Calculated properties

Q: What does DFT-PBEsol give for Hf5TaAg2 [P-4m2] (-2.4% uniaxial strain along [001])?
A: The volume is 19.1 Å³ per atom.

Q: What does DFT-PBEsol give for trigonal Ca3Al3Sn2NbO14 [P321, #150]?
A: The formation energy per atom is -2.65 eV/atom.

Task: estimate the WC result for orthorhombic SrAg2GeS4 [Pmn21, #31].
Answer: hole effective mass m_h* harmonically averaged over directions 0.930 m0

Task: estimate the DFT-r2SCAN result for orthorhombic Al4GaNP4 [Imm2, #44] (+1% uniaxial strain along [001]).
Answer: calculated minimum direct band gap 1.006 eV